First-principles data

At the LDA level, Ni5Pt (space group Pmmm) (remark: doubtful: it includes the strain energy of another functional's geometry) shows a formation energy of 0.1 eV/atom. At the PBE level, AlScGaInO6 (space group Cm) shows a formation energy of -2.4 eV/atom.